Simulation summary

compound & case & method & result \\
\hline
WS$_2$ (tungsten sulfide) & S primary knock-on atom (PKA), 2H phase, CN = 3 (W), 150-atom supercell, T = 0 K, r2SCAN+rVV10 lattice parameters, v₀ ∥ [-0.11 -0.89 1 -0.55], 104° from a bond axis, miss distance 1.1 Å to the S atom 4.7 Å ahead, single MD trajectory, 15.7 eV PKA & r2SCAN molecular dynamics & distance of the primary knock-on atom (PKA) from its initial position at 40.21 fs 2.99 Å; distance of the primary knock-on atom (PKA) from its initial position at 58.05 fs 3.45 Å; distance of the primary knock-on atom (PKA) from its initial position at 88.18 fs 3.77 Å; distance of the primary knock-on atom (PKA) from its initial position at 131.73 fs 4.87 Å; distance of the primary knock-on atom (PKA) from its initial position at 201.05 fs 5.33 Å; distance of the primary knock-on atom (PKA) from its initial position at 294.48 fs 5.26 Å \\
HfO$_2$ (hafnium oxide) & O primary knock-on atom (PKA), monoclinic baddeleyite, a < b < c, β = 99°, PKA coordinated by 4 Hf, 192-atom supercell at 0 K, recoil direction about 3° from [100] and 61° from the direction to a bonded neighbor, impact parameter 1.1 Å to the O atom 2.8 Å ahead, single trajectory at a PKA energy of 42.8 eV & r2SCAN molecular dynamics & distance of the primary knock-on atom (PKA) from its initial position at 27.44 fs 4.68 Å; distance of the primary knock-on atom (PKA) from its initial position at 41.25 fs 5.31 Å; distance of the primary knock-on atom (PKA) from its initial position at 62.71 fs 6.36 Å; distance of the primary knock-on atom (PKA) from its initial position at 93.6 fs 6.38 Å; distance of the primary knock-on atom (PKA) from its initial position at 140.85 fs 7.19 Å; distance of the primary knock-on atom (PKA) from its initial position at 208.33 fs 7.27 Å \\